DFT results

barium calcium selenide (Ba<sub>2</sub>CaSe<sub>3</sub>) (space group P-3m1)
functional: PET-OMat-S (machine-learned potential)
cell volume per atom: 33.5 Å^3/atom

GaHfInMgO<sub>6</sub> (space group R3)
functional: LDA
CBM effective mass: 0.34 m₀

Heusler Fe<sub>2</sub>MnSi, uniaxial [001] strain of -1.5%
functional: PBEsol+DMFT
largest local d moment surviving at long times in the paramagnet: 2.655 μB
highest instantaneous on-site magnetic moment of the d electrons: 3.003 μB

intermetallic Mo<sub>3</sub>Cr (space group Immm), ε<sub>biax</sub> = +2% in the (001) plane
functional: r2SCAN
first-shell Mo bond distance (max.): 2.727 angstrom
ε<sub>zz</sub> (z normal to the (001) plane): -1.901 %

NbMoB2 (space group Pmc21)
functional: LDA
cell volume per atom: 10.5 Å^3/atom

In4N3As (space group P3m1), -3.6% uniaxial strain along [0001], other dimensions held
functional: SOGGA
softest optical mode frequency at q = 0 (negative if unstable): 21.93 1/cm

strontium palladium chloride (SrPdCl<sub>6</sub>) (space group R-3)
functional: r2SCAN
CBM effective mass: 2.33 m₀

scandium telluride (Sc<sub>2</sub>Te) (space group I4/mmm), (001) biaxial strain, ε<sub>∥</sub> = +3%, ε<sub>⊥</sub> = 0
functional: PBEsol
softest optical mode frequency at q = 0 (negative if unstable): 81.76 1/cm

CsLi2F3 (space group Immm), at the lattice parameters of RbLi2F3
functional: PBEsol
theoretical energy band gap: 7.07 eV

intermetallic BaMgAu<sub>2</sub>Zn (space group F222)
functional: optPBE-vdW
cell volume per atom: 24.7 Å^3/atom

intermetallic HfAgNiCu (space group Pmmm)
functional: PET-OMat-S (machine-learned potential)
bulk elastic modulus: 128 GPa

ordered Ge<sub>0.5</sub>Si<sub>4.5</sub>C (space group Pmm2), uniaxial [100] strain of +1.6%
functional: PET-MAD-S 1.6 (machine-learned potential)
remark: without LO-TO splitting
highest phonon wavenumber at q = 0 (without LO–TO splitting): 652 1/cm